At the B2GP-PLYP-D3(BJ)//ωB97X-D3(BJ) level, gaseous LuCl (name: lutetium monochloride) (remark: not checked against measurements; includes a large, rough spin-orbit shift; more diffuse functions might bind the anion more) shows an AEA of 0.23 eV and an anion VDE of 0.23 eV.
At the DFT (PBEsol) level, zinc blende GaN with Sc on 16.7% of the cation sites (stress-free, one quasi-random Ga40Sc8N48 cell) (remark: not checked against measurements) shows a ΔE vs. wurtzite (B4) of 39.6 meV per formula unit.
At the LAK ΔSCF on r²SCAN geometries level, a random atom in amorphous In-Ga-Zn oxide (In:Ga:Zn = 2:3:1) (defect-free) (remark: not checked against measurements; a learned potential made the glass) shows a Zn 2p BE shift vs. the defect-free film's Zn mean (average of 4 sites) of 0.17 eV, a Zn 2p core-level binding energy shift relative to the Zn average in the defect-free film (minimum over 4 sites) of -0.02 eV, a highest of 4 site-resolved zinc 2p binding-energy shifts, with the zinc mean in the defect-free film taken as zero of 0.42 eV and a 1-sigma scatter of the zinc 2p core-electron binding energy shift (ΔCEBE) across 4 sites of 0.19 eV.
According to HSE06 on r²SCAN geometries, an O atom (bonded to 2 In, 1 Ga and 1 Zn at 1.80 to 2.28 Å) in a-InGaZnO (In:Ga:Zn = 3:1:2) (defect-free, quenched sample 6) (remark: such values missed their lab check; a learned potential made the glass) has an oxygen-17 quadrupolar coupling C_Q of -2.14 MHz.
At the harmonic transition-state theory on RPBE//rev-vdW-DF2 level, surface decomposition of SiHI* to SiH* + I* on the Si termination of tetragonal-phase WSi2(112) (remark: no saddle was found on the path) shows a log10 of the rate constant of the forward reaction in s⁻¹ at 200 °C of 12.0, a log10 of the rate constant of the forward reaction in s⁻¹ at 300 °C of 12.3, a log10 of the rate constant of the forward reaction in s⁻¹ at 400 °C of 12.5 and a log10 kb (s⁻¹ per site, unit coverages) at 300 °C of 9.3.
According to B2GP-PLYP-D3(BJ)//ωB97X-D3(BJ), the gas-phase ion-pair dissociation e⁻ + NH2 → NH⁺ + H⁻ + e⁻ (remark: not checked against measurements; a ground state's spin is unsure) has a 0 K thermochemical limit for the reaction of 16.90 eV.
At the r²SCAN + transition-state theory with r²SCAN vibrations level, Al2Ti (space group No. 65) (0.2 at.% excess Ti, with the a axis shorter than b) (remark: this method missed its lab check on diffusion in compounds; a lower path may exist) shows an Ea of Al net-transport diffusivity (not tracer) at 300 °C, ∥ c of 2.53 eV, a log10 D_Al (cm²/s) at 100 °C, ∥ c, net transport, not tracer of -36.6, a log10 D_Al (cm²/s) at 300 °C, ∥ c, net transport, not tracer of -24.7, a log10 D_Al (cm²/s) at 400 °C, ∥ c, net transport, not tracer of -21.4, an Arrhenius pre-exponential term for net Al transport diffusivity along [001], not tracer diffusivity of 0.004 cm²/s and an activation volume ΔV* of the net-transport diffusion coefficient of Al along c (not the tracer coefficient) of 0.85 atomic volumes.
According to r²SCAN+rVV10, Ti(NMe2)4 adsorbed on Si(111), with one CH3 on each top Si atom (coverage 0.87 per nm², intact) (remark: not checked against measurements) has an adsorbate binding energy Eb (more negative = stronger binding) of -0.54 eV.
At the DFT (r2SCAN) level, oxygen interstitial defect in amorphous In-Ga-Zn oxide of metal composition In:Ga:Zn = 1:3:6 (remark: a learned potential made the glass; not checked against measurements, and a related check on crystals missed) shows a site-to-site variation (standard deviation) of the 0/-2 defect level of 0.13 eV and a standard deviation across defect sites of the 0/-2 thermodynamic transition level measured from the valence band edge of 0.22 eV.
According to DFT (r2SCAN), V_O with added F near the a-HfO2/a-InGaZn4O7 interface (1.0 Å into the amorphous HfO2 from interface 1) (remark: one site in one model; the defect moves or rebonds away from this site; a lower structure may be missing; not checked against measurements) has a binding energy with respect to atomic F (positive = exothermic binding) at EF = EV of amorphous InGaZn4O7 of 2.98 eV, an energy required to remove the F atom to a free atom, with the Fermi level at midgap of amorphous InGaZn4O7 of 3.64 eV and a binding energy of F relative to a free F atom (positive if bound), Fermi level at the CBM of amorphous InGaZn4O7 of 4.30 eV.
According to PBE0-D3(BJ)//ωB97X-D3(BJ), the gas-phase ion-pair formation e⁻ + TaEtCl4 → TaCl4⁻ + C2H5⁺ + e⁻ (remark: not checked against measurements; a ground state's spin is unsure) has a 0 K thermochemical limit for the reaction of 8.55 eV.
At the rev-vdW-DF2//r²SCAN+rVV10 level, the reaction N-H* + Hf(OtBu)4 → N-Hf(OtBu)3* + tBuOH (Hf(OtBu)4 = tetrakis(tert-butoxo)hafnium) at a full inhibitor layer of acetylacetone (enol) (bound by Hacac + NH2* → C5H7O2* + NH3; 3.4 per nm²), less one molecule per cell, on amorphous Si3N4 with surface densities of 4.3 NH2 and 4.3 NH per nm² (1.16 nm² cell) (remark: not checked against measurements; a higher saddle may lie on the way; its edge-sharing tetrahedra may be unusually reactive; one patch of a glass that a learned potential made; the slab has a lower form) shows a TS energy relative to separated reactants of 2.96 eV and a transition-state destabilization by the inhibitor (positive if raised), inhibited minus uninhibited surface at their respective best sites of 3.60 eV.